Computed values

orthorhombic Sr2CaP2 (Cmc2_1) by AMSET without the carriers' screening of phonons (r2SCAN's bands fitted to HSE06's, with spin-orbit coupling) → electron mobility at 600 K (AMSET) 15 cm² V⁻¹ s⁻¹, peak n-type thermoelectric power factor S²σ at 600 K from AMSET 3.2 μW/(cm K²), Seebeck coefficient calculated with AMSET at 600 K and an electron concentration of 10¹⁹ cm⁻³ -293 uV/K, zT_max (n-type, 600 K, assumed κ_lat) 0.16, AMSET-calculated n-type mobility at 600 K along the axis with the second-highest mobility 9 cm² V⁻¹ s⁻¹, intrinsic electron–polar-phonon scattering rate at 600 K 230.2 per ps
Sc2SeS2 (Immm), temperature: 600, carriers: electrons, doping: 19 by AMSET, without screening, in r2SCAN with spin-orbit coupling → electron mobility at 600 K (AMSET) 14 cm² V⁻¹ s⁻¹, Seebeck coefficient calculated with AMSET at 600 K and an electron concentration of 10¹⁹ cm⁻³ -385 uV/K, peak n-type thermoelectric power factor S²σ at 600 K from AMSET 15.3 μW/(cm K²)